Q: What does r²SCAN give for Lu2NbO5(OH) (P2) (no spin)?
A: The density is 7.99 g/cm³ and the cohesive energy is 6.61 eV/atom.

Q: What does r²SCAN+rVV10 give for FeO (P4/nmm, no. 129)?
A: The density is 6.28 g/cm³, the energy above competing phases is 188 meV/atom, the cohesive energy is 5.17 eV/atom and the states at Fermi level is 0.41 per eV per atom.
When FeO (Fm-3m) is measured, the cohesive energy is 4.84 eV per atom. When FeO (cubic, Fm-3m) is measured, the density is 5700 kg/m³ (298 K).

Task: estimate the r²SCAN+rVV10 result for BaThBi2 (Fm-3m).
Answer: density 9.63 g/cm³, energy above competing phases 325 meV/atom, cohesive energy 4.16 eV/atom and states at Fermi level 0.40 per eV per atom

Q: What does PBE give for YPtSi2 (Immm)?
A: The density is 7.78 g/cm³, the energy above competing phases is -8 meV/atom, the cohesive energy is 5.70 eV/atom and the states at Fermi level is 0.28 per eV per atom.

Task: estimate the r²SCAN result for BaCdPb (P6₃/mmc, no. 194).
Answer: density 7.07 g/cm³, cohesive energy 2.58 eV/atom and states at Fermi level 0.05 per eV per atom

Q: What does r²SCAN+U give for Cs2VCl5 (P4/mmm)?
A: The density is 3.03 g/cm³ and the energy above competing phases is 8 meV/atom.

Q: What does r²SCAN give for HfCuAl (Imma, no. 74)?
A: The density is 9.43 g/cm³, the cohesive energy is 5.02 eV/atom and the states at Fermi level is 0.55 per eV per atom.

Task: estimate the r²SCAN+rVV10 result for AgSnSbSe₃ (P3m1, no. 156).
Answer: density 6.56 g/cm³, energy above competing phases 36 meV/atom and cohesive energy 3.21 eV/atom

Task: estimate the r²SCAN result for CeRuSn (C2/m, no. 12).
Answer: density 8.71 g/cm³, cohesive energy 5.21 eV/atom and states at Fermi level 0.60 per eV per atom

Task: estimate the r²SCAN result for KMn₂Se₂ (Fmmm, no. 69).
Answer: density 4.38 g/cm³, cohesive energy 3.41 eV/atom and states at Fermi level 0.18 per eV per atom

Q: What does r²SCAN+rVV10 give for Ag3CuF6 (I4/m)?
A: The density is 6.33 g/cm³, the energy above competing phases is 13 meV/atom and the cohesive energy is 3.34 eV/atom.

Q: What does r²SCAN+U give for Zr₈Mo₄O₁₅(O₂)(PO₄)₈ (P1, no. 1)?
A: The density is 3.15 g/cm³.

Q: What does r²SCAN+rVV10 give for Cs2NaSbSe4 (Fddd)?
A: The density is 4.00 g/cm³, the energy above competing phases is 72 meV/atom and the cohesive energy is 2.98 eV/atom.

Q: What does PBE+D3 give for monoclinic Ag₂CO₃?
A: The density is 6.02 g/cm³.
As measured, Ag2CO3 (P21/m) has a density of 6.077 g/cm³ (given as specific gravity).

Q: What does PBE give for Gd6MgSb2 (P-62m)?
A: The density is 7.41 g/cm³, the energy above competing phases is 47 meV/atom, the cohesive energy is 3.77 eV/atom and the states at Fermi level is 0.78 per eV per atom.

Task: estimate the r²SCAN result for CaFeSi (P4/nmm, no. 129).
Answer: density 3.57 g/cm³, energy above competing phases 43 meV/atom, cohesive energy 4.17 eV/atom and states at Fermi level 0.09 per eV per atom